Formula; Case; Method; Remark; Transition level above valence band of monoclinic HfO2 (+2/+1) [eV]
vacant O site near the interface of (001)-oriented monoclinic HfO2 on amorphous SiO2; 1.9 Å from interface 2 in a-SiO2, coordinated by 2 Si; TASK; "one site in one model; a metastable level in HSE06; a nearby site is lower; a lower state of another sort isn't counted; the same calculation in HSE06 missed its lab check"; 3.23